Calculated properties

Calculations on V_O with added F near the a-SiO2/a-InGaZnO4 interface (depth in a-InGaZnO4 = 3.3 Å, relative to interface 1) with HISS (remark: one site in one model; shallow levels aren't counted) yield a lowest-formation-energy charge state across the whole amorphous InGaZnO4 band gap of 1 e.
With DFT-HSE06, we obtain for V_O with added F near the a-Al2O3/a-InGaZnO4 interface (depth in a-Al2O3 = 1.2 Å, relative to interface 1) (remark: one site in one model; shallow levels aren't counted; includes a wider rearrangement of the stack) a lowest-formation-energy charge state across the whole amorphous InGaZnO4 band gap of 1 e.
Calculations on O vacancy with 2 added H atoms near the amorphous HfO2/amorphous InGaZnO4 interface (depth in a-HfO2 = 0.0 Å, relative to interface 1) with DFT-HSE06 (remark: one site in one model; shallow levels aren't counted; the passivant doesn't stay bonded at the defect; includes a wider rearrangement of the stack; its depth differs with its charge) yield a lowest-formation-energy charge state across the whole amorphous InGaZnO4 band gap of 4 e.